Relaxed structures from a DFT study of Cl on O's site next to Zn on Cu's site in Cu2O (Pn-3m)

They can include metastable forms and reference structures, such as a clean host or a free molecule. Learned potentials proposed many of the starting structures, and made any amorphous part.

A periodic cell (ClCu79O39Zn, charge +1, net moment 1 μB), relaxed in HSE06:
120
Lattice="-8.5633 4.2816 8.5633 8.5633 -8.5633 4.2816 8.5633 4.2816 8.5633" pbc="T T T"
Cu 1.142 -1.018 1.152
O 2.191 -2.164 2.169
Cu 1.585 0.704 3.217
Cu 3.29 -1.168 3.292
O 4.282 -4.276 4.268
O 0.085 0.031 4.26
O 8.628 -8.515 4.364
O 4.399 -0.116 4.38
Cu 7.397 -3.109 5.291
Cu 3.272 1.022 5.344
Cu -1.014 1.084 5.322
Cu 7.485 -7.442 5.369
Cu 5.351 -5.327 5.364
Cu 3.222 -3.226 5.36
Cu 1.081 -1.071 5.358
Cu 5.434 -1.132 5.511
O 2.173 2.138 6.336
O 6.441 -6.355 6.449
O 2.154 -2.146 6.42
O -2.128 2.112 6.405
O 6.48 2.187 6.477
O 6.487 -2.174 6.601
Cl 9.989 -5.715 6.664
Cu 1.087 1.085 7.417
Cu 1.085 -3.21 7.494
Cu -1.09 -1.079 7.477
Cu 3.217 -1.073 7.49
Cu -3.213 1.039 7.454
Cu 5.396 1.1 7.515
Cu -5.375 3.178 7.468
Cu -1.074 3.201 7.473
Cu 3.221 3.189 7.46
Cu 7.354 -5.234 7.639
Cu 5.346 -3.235 7.602
Cu 9.497 -3.074 7.634
Cu 7.526 -1.035 7.63
Cu 7.548 3.254 7.566
O 0.005 0.025 8.488
O 4.287 0.018 8.533
O 4.227 -4.297 8.626
O 4.278 4.23 8.581
O -4.335 4.262 8.559
O 8.448 -4.172 8.734
O 8.57 0.082 8.679
Cu -3.191 3.153 9.527
Cu 11.762 -3.286 9.605
Cu 1.053 -1.038 9.585
Cu -1.082 1.094 9.552
Cu 3.244 1.119 9.588
Cu 1.109 3.266 9.578
Cu 5.335 -5.372 9.656
Cu 9.571 -5.275 9.73
Cu 3.166 -3.201 9.668
Cu 5.309 -1.003 9.682
Cu 9.654 -1.045 9.681
Cu 7.479 1.126 9.745
Cu 5.356 3.21 9.693
Cu 7.396 -3.105 9.789
O 2.222 2.236 10.642
O 10.741 -2.16 10.685
O 2.097 -2.095 10.709
O -2.153 2.146 10.659
O 6.33 -2.024 10.834
O 6.392 2.162 10.822
Cu -1.262 -0.987 11.568
Cu 0.981 1.255 11.578
Cu -3.227 1.074 11.737
Cu -1.095 3.232 11.74
Cu 13.876 -3.269 11.766
Cu 1.061 -3.164 11.798
Cu 5.292 -3.187 11.813
Cu 9.647 -3.202 11.757
Cu 3.162 -1.052 11.8
Cu 11.792 -1.087 11.766
Cu 9.657 1.067 11.81
Cu 7.517 3.24 11.83
Cu 3.269 3.26 11.771
Cu 1.066 5.352 11.777
Cu 5.389 5.39 11.789
Cu 7.469 -1.003 11.868
Cu 5.315 1.062 11.874
Cu -3.118 5.276 11.855
O -0.304 0.293 12.477
O 8.551 -4.267 12.811
O -0.04 4.303 12.834
O 4.229 -0.045 12.923
O 8.585 0.031 12.911
O 4.333 4.303 12.863
Cu 0.93 -0.936 13.19
Cu 7.506 -3.216 13.913
Cu 11.786 -3.232 13.917
Cu 9.65 -1.074 13.945
Cu 3.137 1.084 13.919
Cu 1.011 3.221 13.916
Cu 5.348 3.195 13.944
Cu 3.219 5.34 13.917
Cu 5.285 -1.132 13.996
Cu 7.481 1.072 13.972
Cu -1.052 5.379 13.951
Zn 3.459 -3.467 14.377
O 6.434 -2.178 15.017
O 10.719 -2.16 14.99
O 2.037 2.12 14.994
O 6.37 2.099 15.035
O 2.116 6.387 14.979
Cu 3.148 3.184 16.024
Cu 3.573 -1.603 16.061
Cu 7.515 -1.085 16.066
Cu 11.762 -1.086 16.08
Cu 5.304 0.999 16.082
Cu 1.059 5.369 16.104
O 4.25 -0.117 17.114
O 8.586 -0.005 17.125
O 4.245 4.261 17.063
Cu 5.28 3.152 18.122
Cu 5.373 -1.079 18.23
Cu 9.633 -1.085 18.198
Cu 7.464 1.032 18.16
Cu 3.213 5.319 18.177
O 6.325 2.055 19.189

A periodic cell (ClCu79O39Zn, charge +1, net moment 1 μB), relaxed in HSE06:
120
Lattice="-8.5633 4.2816 8.5633 8.5633 -8.5633 4.2816 8.5633 4.2816 8.5633" pbc="T T T"
Cu 1.014 -1.054 1.088
O 2.132 -2.054 2.169
Cu 3.259 -1.031 3.216
Cu 0.663 0.903 3.442
O 4.296 -4.258 4.231
O 4.372 0.04 4.238
O 8.53 -8.531 4.299
O -0.251 -0.244 4.536
Cu 7.401 -7.494 5.339
Cu 5.313 -5.343 5.332
Cu 3.26 -3.212 5.338
Cu 7.356 -3.083 5.287
Cu 3.255 1.065 5.305
Cu 5.356 -1.038 5.373
Cu 1.027 -1.178 5.475
Cu -1.239 0.983 5.499
O 2.124 2.089 6.347
O 6.351 -6.419 6.421
O 2.239 -2.155 6.45
O 6.461 2.142 6.401
O 6.363 -2.112 6.49
O -2.255 2.164 6.475
Cu 3.17 3.175 7.432
Cu 7.397 -5.344 7.505
Cu 1.157 -3.171 7.547
Cu 5.303 -3.197 7.543
Cu 9.57 -3.218 7.476
Cu -1.072 -1.102 7.536
Cu 3.276 -1.062 7.511
Cu 7.478 -1.064 7.52
Cu 1.082 1.037 7.464
Cu -3.314 1.065 7.522
Cu 5.392 1.079 7.477
Cu -5.402 3.191 7.47
Cu -1.093 3.185 7.479
Cu 7.494 3.228 7.492
O 8.525 -4.31 8.547
O 0.05 4.212 8.497
O 4.213 4.255 8.522
O 4.219 -4.25 8.606
O 0.023 -0.013 8.564
O 4.342 0.01 8.564
O 8.563 -0.002 8.568
Cu -3.193 3.153 9.526
Cu 9.576 -5.385 9.629
Cu 7.5 -3.212 9.628
Cu 11.733 -3.206 9.645
Cu 5.398 -1.059 9.643
Cu 9.624 -1.062 9.636
Cu -1.062 1.08 9.594
Cu 3.27 1.079 9.614
Cu 7.48 1.07 9.607
Cu 1.138 3.191 9.583
Cu 5.302 3.205 9.579
Cu 5.279 -5.334 9.655
Cu 3.182 -3.168 9.699
Cu 1.093 -1.045 9.674
O 6.367 2.123 10.631
O 6.469 -2.123 10.714
O 10.687 -2.117 10.707
O -2.127 2.168 10.658
O 2.227 2.17 10.671
O 2.146 -2.085 10.799
Cu -1.23 -0.983 11.641
Cu 5.392 -3.265 11.684
Cu 9.649 -3.233 11.74
Cu -3.217 1.105 11.717
Cu 1.026 1.187 11.653
Cu -1.057 3.237 11.734
Cu 1.023 -3.171 11.79
Cu 13.84 -3.229 11.752
Cu 7.539 -1.055 11.784
Cu 3.265 -1.039 11.827
Cu 11.765 -1.048 11.76
Cu 5.359 1.056 11.755
Cu 9.648 1.116 11.79
Cu 7.357 3.093 11.837
Cu 3.257 3.219 11.784
Cu 1.111 5.348 11.776
Cu 5.316 5.346 11.791
Cu -2.996 5.381 11.801
O -0.242 0.246 12.598
O 4.282 -4.309 12.767
O 0.021 4.277 12.828
O 4.376 -0.017 12.897
O 8.595 0.021 12.857
O 4.305 4.256 12.891
Cu 0.67 -0.867 13.725
Cu 7.669 -3.231 13.892
Cu 11.761 -3.217 13.898
Cu 9.679 -1.053 13.912
Cu 3.251 1.04 13.925
Cu 1.071 3.181 13.894
Cu 3.201 5.319 13.923
Cu -1.031 5.353 13.903
Cu 5.568 -1.023 13.954
Cu 7.511 1.05 13.953
Cu 5.342 3.168 13.973
Zn 4.02 -2.999 14.1
Cl 1.792 -2.113 15.019
O 6.708 -2.12 15.001
O 10.73 -2.135 14.986
O 2.113 2.071 14.954
O 6.424 2.096 15.033
O 2.117 6.382 14.975
Cu 3.906 -1.286 15.852
Cu 3.14 3.172 16.043
Cu 11.764 -1.057 16.074
Cu 7.683 -1.016 16.102
Cu 5.351 1.071 16.127
Cu 1.055 5.335 16.054
O 4.162 4.278 17.127
O 4.273 0.015 17.189
O 8.639 0.098 17.208
Cu 5.372 -1.045 18.23
Cu 9.656 -1.044 18.235
Cu 7.477 1.108 18.221
Cu 5.25 3.207 18.17
Cu 3.148 5.391 18.211
O 6.314 2.123 19.227

A periodic cell (ClCu79O39Zn), relaxed in HSE06:
120
Lattice="-8.5633 4.2816 8.5633 8.5633 -8.5633 4.2816 8.5633 4.2816 8.5633" pbc="T T T"
Cu 1.105 -1.031 1.125
O 2.184 -2.157 2.149
Cu 1.634 0.828 3.201
Cu 3.303 -1.207 3.327
O 0.138 0.088 4.223
O 8.594 -8.518 4.326
O 4.287 -4.287 4.284
O 4.425 -0.138 4.409
Cu 7.397 -3.111 5.29
Cu 1.107 -1.037 5.327
Cu -0.979 1.1 5.308
Cu 7.479 -7.44 5.364
Cu 5.354 -5.335 5.382
Cu 3.218 -3.221 5.36
Cu 3.287 1.008 5.358
Cu 5.451 -1.151 5.532
O 2.171 2.129 6.346
O 2.14 -2.138 6.413
O -2.107 2.091 6.416
O 6.45 2.195 6.444
O 6.44 -6.359 6.468
Cl 9.736 -5.505 6.592
O 6.502 -2.192 6.623
Cu 1.087 1.076 7.425
Cu 1.08 -3.206 7.488
Cu -1.092 -1.084 7.488
Cu 3.212 -1.069 7.481
Cu -3.204 1.03 7.463
Cu 5.382 1.104 7.496
Cu -5.372 3.169 7.483
Cu -1.07 3.196 7.489
Cu 3.218 3.184 7.461
Cu 7.515 3.257 7.533
Cu 5.359 -3.255 7.614
Cu 7.533 -1.045 7.647
Cu 7.34 -5.235 7.698
Cu 9.497 -3.06 7.699
O 0.006 0.018 8.5
O 4.283 0.021 8.529
O 4.238 -4.322 8.632
O -4.332 4.25 8.571
O 4.273 4.229 8.579
O 8.566 0.082 8.694
O 8.421 -4.146 8.821
Cu 11.741 -3.307 9.58
Cu 1.061 -1.047 9.592
Cu -1.082 1.094 9.56
Cu 3.243 1.122 9.586
Cu -3.201 3.163 9.564
Cu 1.106 3.271 9.588
Cu 5.353 -5.393 9.666
Cu 3.182 -3.22 9.666
Cu 9.657 -1.051 9.692
Cu 5.3 -0.984 9.693
Cu 5.365 3.225 9.694
Cu 9.568 -5.275 9.753
Cu 7.489 1.146 9.752
Cu 7.373 -3.076 9.858
O 2.221 2.236 10.646
O 10.756 -2.169 10.689
O 2.118 -2.11 10.703
O -2.148 2.144 10.67
O 6.417 2.201 10.829
O 6.302 -1.984 10.877
Cu -1.273 -0.981 11.565
Cu 0.967 1.265 11.577
Cu 13.871 -3.274 11.76
Cu 1.065 -3.202 11.761
Cu 5.286 -3.18 11.845
Cu 9.654 -3.197 11.769
Cu 3.205 -1.052 11.765
Cu 11.802 -1.094 11.774
Cu -3.229 1.076 11.75
Cu 9.667 1.089 11.803
Cu -1.093 3.236 11.754
Cu 3.269 3.258 11.778
Cu 7.56 3.288 11.814
Cu 1.069 5.348 11.786
Cu 5.389 5.386 11.8
Cu 7.466 -0.971 11.892
Cu 5.329 1.101 11.866
Cu -3.075 5.276 11.896
O -0.317 0.301 12.467
O 8.551 -4.258 12.823
O 4.235 -0.01 12.892
O 8.602 0.061 12.917
O -0.021 4.295 12.853
O 4.335 4.3 12.874
Cu 1.007 -0.994 13.003
Cu 7.51 -3.2 13.923
Cu 11.783 -3.233 13.917
Cu 9.656 -1.061 13.947
Cu 3.134 1.082 13.921
Cu 1.021 3.213 13.939
Cu 3.219 5.336 13.928
Cu -1.061 5.378 13.943
Cu 5.301 -1.091 13.98
Cu 7.484 1.085 13.981
Cu 5.349 3.192 13.958
Zn 3.41 -3.417 14.359
O 6.438 -2.158 15.009
O 10.715 -2.163 14.991
O 2.039 2.111 15.017
O 2.115 6.385 14.987
O 6.363 2.094 15.053
Cu 3.443 -1.639 16.036
Cu 3.147 3.181 16.036
Cu 7.515 -1.08 16.06
Cu 11.766 -1.098 16.082
Cu 5.269 0.975 16.063
Cu 1.054 5.368 16.113
O 4.188 -0.15 17.059
O 8.59 -0.006 17.123
O 4.244 4.261 17.07
Cu 5.276 3.148 18.125
Cu 5.326 -1.098 18.178
Cu 9.633 -1.089 18.2
Cu 7.459 1.026 18.154
Cu 3.207 5.32 18.18
O 6.323 2.051 19.186

A periodic cell (ClCu79O39Zn, charge +1, net moment 1 μB), relaxed in DD-r2SCAN (12.1% exact exchange):
120
Lattice="-8.4975 4.2487 8.4975 8.4975 -8.4975 4.2487 8.4975 4.2487 8.4975" pbc="T T T"
Cu 0.991 -1.051 1.078
O 2.118 -2.018 2.16
Cu 3.262 -1.025 3.197
Cu 0.663 0.921 3.432
O 4.278 -4.218 4.182
O 4.38 0.042 4.197
O -0.236 -0.238 4.511
Cu 7.317 -3.073 5.242
Cu 7.331 -7.438 5.294
Cu 5.27 -5.3 5.283
Cu 3.253 -3.184 5.288
Cu 5.339 -1.036 5.329
Cu 3.253 1.044 5.255
Cu 1.038 -1.166 5.435
Cu -1.235 0.97 5.461
O 2.103 2.05 6.272
O 6.403 2.14 6.321
O 6.291 -6.371 6.37
O 2.246 -2.134 6.399
O 6.324 -2.117 6.439
O -2.266 2.135 6.418
Cu 9.479 -3.194 7.418
Cu 1.078 1.016 7.399
Cu 5.362 1.076 7.403
Cu -1.106 3.14 7.414
Cu 3.13 3.133 7.354
Cu -5.401 3.163 7.414
Cu 7.422 3.209 7.418
Cu 7.325 -5.304 7.451
Cu 5.261 -3.176 7.491
Cu 1.164 -3.124 7.497
Cu -1.061 -1.101 7.488
Cu 7.423 -1.07 7.463
Cu 3.276 -1.049 7.453
Cu -3.317 1.049 7.462
O 0.048 4.141 8.42
O 4.159 4.205 8.442
O 8.444 -4.276 8.487
O 4.17 -4.2 8.55
O 0.027 -0.015 8.502
O 4.339 0.012 8.498
O 8.49 -0.006 8.501
Cu -3.196 3.122 9.438
Cu -1.05 1.079 9.515
Cu 3.268 1.068 9.54
Cu 7.428 1.073 9.526
Cu 1.14 3.144 9.502
Cu 5.261 3.186 9.492
Cu 9.48 -5.355 9.557
Cu 5.218 -5.29 9.581
Cu 7.429 -3.193 9.568
Cu 11.602 -3.182 9.57
Cu 3.147 -3.128 9.643
Cu 5.369 -1.053 9.584
Cu 9.538 -1.055 9.569
Cu 1.092 -1.025 9.612
O 6.333 2.131 10.539
O 10.587 -2.096 10.642
O 2.231 2.149 10.59
O -2.105 2.171 10.56
O 6.411 -2.119 10.661
O 2.129 -2.05 10.742
Cu -1.226 -0.974 11.549
Cu 5.319 -3.26 11.594
Cu 9.564 -3.227 11.649
Cu -3.182 1.109 11.612
Cu 1.037 1.171 11.562
Cu -1.037 3.221 11.636
Cu 13.711 -3.209 11.659
Cu 0.997 -3.138 11.701
Cu 7.486 -1.055 11.707
Cu 3.269 -1.017 11.74
Cu 11.671 -1.033 11.672
Cu 5.346 1.059 11.656
Cu 9.584 1.118 11.704
Cu 7.319 3.082 11.745
Cu 3.249 3.19 11.7
Cu -2.922 5.347 11.709
Cu 1.122 5.303 11.69
Cu 5.274 5.302 11.705
O -0.223 0.233 12.494
O 4.201 -4.278 12.674
O 0.037 4.241 12.732
O 16.947 -4.221 12.758
O 4.391 -0.014 12.796
O 8.544 0.022 12.757
O 4.287 4.215 12.806
Cu 0.664 -0.894 13.616
Cu 7.652 -3.221 13.785
Cu 11.669 -3.201 13.786
Cu 5.584 -1.01 13.849
Cu 9.624 -1.042 13.802
Cu 3.259 1.025 13.812
Cu 1.073 3.14 13.782
Cu -1.017 5.318 13.784
Cu 3.174 5.268 13.812
Cu 7.467 1.035 13.855
Cu 5.313 3.131 13.881
Zn 4.033 -2.957 13.996
O 2.099 2.024 14.827
O 2.084 6.322 14.844
Cl 1.805 -2.098 14.911
O 6.726 -2.1 14.888
O 10.662 -2.119 14.871
O 6.382 2.062 14.934
Cu 3.93 -1.287 15.7
Cu 3.099 3.129 15.914
Cu 1.036 5.286 15.922
Cu 7.668 -0.99 15.984
Cu 11.675 -1.041 15.954
Cu 5.284 1.061 16.012
O 4.186 0.013 17.046
O 4.096 4.241 16.993
O 8.579 0.137 17.093
Cu 5.182 3.185 18.03
Cu 5.297 -1.028 18.076
Cu 9.575 -1.02 18.099
Cu 7.402 1.119 18.09
Cu 3.108 5.36 18.073
O 6.238 2.117 19.086

A periodic cell (ClCu79O39Zn), relaxed in DD-r2SCAN (12.1% exact exchange):
120
Lattice="-8.4975 4.2487 8.4975 8.4975 -8.4975 4.2487 8.4975 4.2487 8.4975" pbc="T T T"
Cu 1.101 -1.006 1.084
O 2.176 -2.138 2.083
Cu 1.67 0.807 3.125
Cu 3.291 -1.215 3.265
O 0.156 0.139 4.138
O 4.25 -4.26 4.229
O 4.411 -0.167 4.345
Cu 1.095 -1.002 5.235
Cu -0.961 1.118 5.233
Cu 7.396 -7.383 5.3
Cu 5.305 -5.296 5.327
Cu 3.179 -3.197 5.283
Cu 7.348 -3.089 5.263
Cu 3.27 0.985 5.263
Cu 5.419 -1.156 5.486
O 2.157 2.108 6.233
O 2.102 -2.113 6.315
O 6.383 -6.305 6.412
O -2.096 2.063 6.354
O 6.396 2.208 6.366
Cl 9.59 -5.475 6.547
O 6.456 -2.179 6.588
Cu 1.079 1.07 7.311
Cu 1.058 -3.169 7.396
Cu -1.098 -1.079 7.412
Cu 3.179 -1.062 7.373
Cu -3.183 0.996 7.383
Cu 5.343 1.105 7.399
Cu -5.332 3.126 7.389
Cu 3.191 3.146 7.355
Cu -1.069 3.163 7.421
Cu 5.31 -3.246 7.547
Cu 7.457 3.258 7.451
Cu 7.474 -1.026 7.595
Cu 7.243 -5.182 7.656
Cu 9.399 -3.022 7.652
O 0.004 0.029 8.388
O 4.253 0.015 8.41
O 4.191 -4.32 8.535
O -4.3 4.191 8.477
O 4.231 4.178 8.476
O 8.497 0.105 8.625
O 8.32 -4.091 8.766
Cu 11.617 -3.301 9.47
Cu 3.148 -3.213 9.549
Cu 1.056 -1.031 9.461
Cu -1.064 1.085 9.464
Cu 3.217 1.101 9.468
Cu -3.168 3.115 9.461
Cu 1.097 3.232 9.494
Cu 5.3 -5.375 9.57
Cu 5.249 -0.962 9.597
Cu 9.58 -1.035 9.6
Cu 5.321 3.207 9.599
Cu 9.47 -5.216 9.676
Cu 7.431 1.165 9.674
Cu 7.288 -3.023 9.799
O 2.203 2.194 10.536
O 10.669 -2.158 10.582
O 2.105 -2.088 10.561
O -2.119 2.119 10.577
O 6.366 2.21 10.745
O 6.226 -1.932 10.808
Cu -1.24 -0.972 11.495
Cu 0.961 1.243 11.487
Cu 1.052 -3.152 11.632
Cu 3.2 -1.048 11.614
Cu -3.199 1.058 11.641
Cu 13.767 -3.25 11.656
Cu 5.234 -3.156 11.742
Cu 9.576 -3.176 11.662
Cu 11.711 -1.094 11.658
Cu 9.599 1.099 11.678
Cu -1.078 3.209 11.656
Cu 3.246 3.21 11.658
Cu 7.512 3.303 11.694
Cu 1.055 5.297 11.676
Cu 5.343 5.334 11.691
Cu 7.402 -0.932 11.799
Cu 5.293 1.102 11.763
Cu -3.034 5.22 11.789
O -0.284 0.281 12.41
O 8.483 -4.231 12.709
O 4.301 4.244 12.75
O 0.033 -4.178 12.766
O 4.21 -0.024 12.758
O 8.546 0.091 12.8
O -0.021 4.262 12.752
Cu 1.111 -0.974 12.884
Cu 7.458 -3.178 13.804
Cu 11.679 -3.226 13.771
Cu 9.578 -1.048 13.811
Cu 3.095 1.045 13.774
Cu 5.295 3.145 13.839
Cu 1.006 3.171 13.822
Cu 3.189 5.275 13.789
Cu -1.055 5.353 13.82
Cu 5.254 -1.095 13.857
Cu 7.422 1.083 13.865
Zn 3.399 -3.393 14.21
O 10.617 -2.165 14.836
O 2.091 6.323 14.832
O 6.394 -2.143 14.881
O 2.006 2.051 14.878
O 6.294 2.06 14.939
Cu 3.42 -1.672 15.86
Cu 7.456 -1.064 15.921
Cu 11.661 -1.112 15.921
Cu 5.194 0.945 15.92
Cu 3.113 3.117 15.883
Cu 1.039 5.332 15.967
O 4.102 -0.179 16.882
O 4.203 4.193 16.906
O 8.52 0.009 16.972
Cu 5.257 -1.088 18.002
Cu 9.553 -1.079 18.031
Cu 7.402 1.031 18.006
Cu 5.236 3.114 17.974
Cu 3.182 5.262 17.999
O 6.286 2.049 19.043

A periodic cell (ClCu79O39Zn, charge +1, net moment 1 μB), relaxed in r2SCAN:
120
Lattice="-8.4939 4.2469 8.4939 8.4939 -8.4939 4.2469 8.4939 4.2469 8.4939" pbc="T T T"
Cu 0.972 -1.127 1.039
O 2.111 -2.055 2.149
Cu 3.247 -1.056 3.194
Cu 0.742 0.907 3.669
O 4.32 0.124 4.115
O 4.275 -4.205 4.156
O -0.266 -0.285 4.619
Cu 7.337 -3.078 5.237
Cu 5.309 -0.964 5.226
Cu 7.32 -7.428 5.256
Cu 5.266 -5.281 5.265
Cu 3.254 -3.188 5.284
Cu 3.2 1.007 5.286
Cu 1.039 -1.205 5.508
Cu -1.258 0.965 5.519
O 6.288 -6.359 6.344
O 6.271 -2.075 6.334
O 2.06 1.998 6.339
O 6.361 2.18 6.255
O 2.269 -2.172 6.446
O -2.303 2.155 6.429
Cl 10.334 -6.505 6.49
Cu 5.338 1.109 7.345
Cu 7.325 -5.311 7.441
Cu 9.457 -3.24 7.418
Cu 5.252 -3.138 7.429
Cu 7.389 -1.093 7.4
Cu -5.415 3.143 7.416
Cu -1.132 3.14 7.434
Cu 3.1 3.123 7.36
Cu 7.388 3.22 7.375
Cu 1.165 -3.147 7.537
Cu -1.069 -1.126 7.547
Cu 3.288 -1.042 7.465
Cu -3.342 1.042 7.458
Cu 1.066 0.966 7.491
O 0.038 4.113 8.45
O 8.438 -4.313 8.512
O 4.186 -4.16 8.52
O 8.478 -0.085 8.47
O 4.354 0.048 8.478
O 8.433 4.241 8.498
O 0.023 -0.072 8.592
Cu 5.288 3.24 9.428
Cu 3.282 1.084 9.543
Cu 7.472 1.077 9.462
Cu -3.206 3.149 9.453
Cu 1.128 3.116 9.537
Cu 9.424 -5.411 9.616
Cu 5.212 -5.262 9.562
Cu 7.423 -3.198 9.561
Cu 11.562 -3.2 9.551
Cu 9.523 -1.112 9.563
Cu 5.39 -1.025 9.553
Cu -1.042 1.067 9.566
Cu 3.167 -3.123 9.653
Cu 1.117 -1.058 9.698
O 6.438 2.232 10.436
O 6.41 -2.107 10.639
O 2.236 2.134 10.62
O -2.096 2.201 10.561
O 10.575 -2.125 10.661
O 2.183 -2.072 10.812
Cu 5.328 -3.305 11.53
Cu 5.418 1.175 11.532
Cu -1.172 -0.977 11.611
Cu -3.177 1.136 11.604
Cu 1.086 1.132 11.627
Cu -1.031 3.24 11.649
Cu -2.99 5.416 11.611
Cu 9.551 -3.258 11.668
Cu 1.008 -3.164 11.718
Cu 13.699 -3.176 11.651
Cu 7.492 -1.054 11.696
Cu 3.344 -0.986 11.734
Cu 11.662 -1.042 11.666
Cu 9.584 1.091 11.704
Cu 7.369 3.117 11.735
Cu 3.263 3.2 11.7
Cu 1.124 5.299 11.707
Cu 5.28 5.318 11.693
O -0.125 0.165 12.596
O 4.195 -4.287 12.653
O 12.623 -4.267 12.657
O 4.47 0.126 12.684
O 8.542 0.014 12.769
O 0.049 4.237 12.757
O 4.306 4.228 12.8
Zn 4.051 -2.745 13.734
Cu 7.649 -3.212 13.789
Cu 11.655 -3.193 13.783
Cu 9.626 -1.05 13.81
Cu 0.616 -1.016 13.783
Cu 5.654 -0.882 13.772
Cu 3.304 1.044 13.779
Cu 1.076 3.108 13.79
Cu -1.04 5.336 13.75
Cu 3.17 5.261 13.804
Cu 7.484 1.046 13.875
Cu 5.321 3.15 13.895
O 6.711 -2.054 14.839
O 2.091 1.961 14.818
O 2.068 6.294 14.845
O 10.663 -2.121 14.889
O 6.379 2.065 14.948
Cu 3.882 -1.138 15.464
Cu 11.682 -1.027 15.95
Cu 3.084 3.082 15.9
Cu 1.026 5.235 15.91
Cu 7.658 -0.993 15.978
Cu 5.243 1.067 16
O 4.098 -0.007 16.973
O 4.082 4.202 16.971
O 8.548 0.127 17.114
Cu 5.229 -1.019 18
Cu 5.189 3.187 18.026
Cu 9.548 -1.037 18.111
Cu 7.388 1.13 18.112
Cu 3.105 5.326 18.055
O 6.255 2.162 19.113

A periodic cell (ClCu79O39Zn), relaxed in r2SCAN:
120
Lattice="-8.4939 4.2469 8.4939 8.4939 -8.4939 4.2469 8.4939 4.2469 8.4939" pbc="T T T"
Cu 1.107 -0.977 1.069
O 2.185 -2.143 2.03
Cu 1.715 0.752 3.092
Cu 3.299 -1.217 3.211
O 0.159 0.18 4.131
O 4.24 -4.256 4.213
O 4.415 -0.181 4.303
Cu 1.089 -0.981 5.213
Cu 3.268 0.982 5.209
Cu -0.961 1.142 5.237
Cu 7.32 -7.385 5.298
Cu 5.274 -5.291 5.33
Cu 3.162 -3.193 5.26
Cu 7.373 -3.101 5.296
Cu 5.411 -1.16 5.465
O 2.151 2.109 6.179
O 2.082 -2.111 6.289
O 6.342 -6.291 6.432
O -2.114 2.061 6.364
O 6.398 2.26 6.359
O 6.438 -2.174 6.586
Cl 9.482 -5.576 6.671
Cu 3.174 -1.06 7.335
Cu 1.078 1.078 7.271
Cu 3.183 3.137 7.313
Cu 1.04 -3.148 7.394
Cu -1.113 -1.081 7.415
Cu -3.194 0.966 7.373
Cu 5.348 1.131 7.368
Cu -5.303 3.088 7.361
Cu -1.078 3.152 7.436
Cu 7.461 3.309 7.45
Cu 5.286 -3.248 7.535
Cu 7.46 -1.017 7.588
Cu 7.177 -5.155 7.696
Cu 9.369 -3.011 7.681
O 0.001 0.046 8.36
O 4.263 0.016 8.359
O 4.212 4.173 8.442
O 4.167 -4.332 8.518
O -4.274 4.142 8.46
O 8.487 0.122 8.61
O 8.268 -4.053 8.797
Cu 1.059 -1.016 9.425
Cu 3.214 1.078 9.432
Cu 11.568 -3.308 9.458
Cu 3.128 -3.215 9.524
Cu -1.037 1.087 9.478
Cu -3.14 3.087 9.468
Cu 1.092 3.197 9.503
Cu 5.275 -5.385 9.564
Cu 9.564 -1.026 9.585
Cu 5.24 -0.939 9.584
Cu 5.322 3.232 9.574
Cu 9.426 -5.176 9.715
Cu 7.436 1.197 9.659
Cu 7.25 -2.973 9.829
O 2.112 -2.065 10.526
O 2.192 2.138 10.529
O 10.642 -2.152 10.577
O -2.08 2.114 10.605
O 6.377 2.25 10.726
O 6.19 -1.884 10.839
Cu 0.989 1.179 11.535
Cu 1.049 -3.073 11.647
Cu 11.699 -1.092 11.64
Cu -1.173 -0.971 11.572
Cu 3.237 -1.037 11.568
Cu -3.176 1.054 11.649
Cu 9.607 1.113 11.646
Cu 3.241 3.166 11.635
Cu 5.241 -3.17 11.741
Cu 9.567 -3.179 11.67
Cu 13.77 -3.219 11.673
Cu 5.324 1.124 11.744
Cu -1.05 3.203 11.694
Cu 7.521 3.34 11.679
Cu 1.053 5.285 11.689
Cu 5.314 5.32 11.691
Cu 7.398 -0.896 11.807
Cu -3.018 5.218 11.777
O -0.173 0.196 12.548
O 8.485 -4.246 12.72
O 4.266 -0.031 12.724
O 4.29 4.199 12.736
O 0.033 -4.121 12.775
O 8.562 0.122 12.793
O -0.005 4.262 12.796
Cu 1.348 -0.941 13.04
Cu 11.651 -3.241 13.744
Cu 3.102 0.987 13.739
Cu 7.481 -3.181 13.822
Cu 9.57 -1.044 13.799
Cu 1.013 3.137 13.842
Cu 5.279 3.11 13.839
Cu 3.179 5.245 13.763
Cu -1.048 5.379 13.832
Cu 5.27 -1.111 13.859
Cu 7.422 1.087 13.87
Zn 3.383 -3.327 14.108
O 10.591 -2.185 14.817
O 2.091 6.311 14.798
O 6.425 -2.137 14.894
O 1.998 1.962 14.858
O 6.279 2.038 14.953
Cu 3.441 -1.69 15.8
Cu 11.635 -1.128 15.899
Cu 7.463 -1.042 15.939
Cu 5.165 0.926 15.923
Cu 3.106 3.041 15.858
Cu 1.033 5.336 15.942
O 4.047 -0.194 16.862
O 4.19 4.138 16.872
O 8.504 0.048 16.994
Cu 3.178 5.234 17.949
Cu 5.229 -1.072 17.985
Cu 9.545 -1.064 18.023
Cu 7.402 1.079 18.038
Cu 5.24 3.12 17.984
O 6.302 2.105 19.087
